First-principles data

## Ge₅Si₁₁ (space group Cm), point defect Ga_{Ge}, under growth conditions most conducive to the defect, on the 2a site at (0.87, 0, 0.06)
r2SCAN with HSE06 band edges results
formation energy (EF = Eg/2): 0.20 eV

## HgMg₃Se₄ (space group Pmn2₁), (110) facet, HgSe termination above MgSe, from the bulk band edges
r2SCAN+rVV10 results
ionization potential: 6.37 eV

## BiInO3 (space group Pna21), N on O's site, site 4a at 0.05 0.61 0.46, in the growth that favours it most
r2SCAN with HSE06 band edges results
remark: further charges may be stable
formation energy in the 0 charge state with the Fermi level at the valence band maximum: 3.48 eV
formation energy in the -1 charge state with the Fermi level at the valence band maximum: 4.62 eV

## Y3Ni2In3 (space group P-62m), (11-20) surface, ending in 2 Y over In
DFT (r2SCAN) results
electron work function: 3.38 eV

## LiN₂U (space group I4₁/amd), (101) facet, Li termination above N, from the bulk band edges
DFT (r2SCAN) results
ionization potential: 2.76 eV

## Y3Ga9Al2 (space group Immm), (011) surface, ending in Ga over Y
DFT (r2SCAN) results
electron work function: 4.09 eV

## sodium ditellurite (Na₂Te₂O₅) (space group C2/c), point defect Pr_{Na}, 8f lattice site located at 0.17, 0.01, 0.71
r2SCAN with HSE06 band edges results
remark: further charges may be stable
zero-phonon line energy E_ZPL for capture of a hole by the defect with charge 0: 2.37 eV
relaxation energy for hole capture in charge state 0: 1.10 eV
mean phonon energy Eph for capture of a hole by the 0 charge state: 44 meV
lower limit on the Huang–Rhys factor for hole capture by a center of charge 0: 25.0
classical barrier for nonradiative hole capture in charge state 0: 0.37 eV
luminescence peak if a centre of charge 0 captures a hole radiatively: 1.27 eV

## BaCoLa₂S₅ (space group I4/mcm), (101) facet, half a layer of S termination above La
DFT (r2SCAN) results
position of filled surface states above the valence band edge: 0.37 eV
mean in-plane tensile surface stress: 0.4 N/m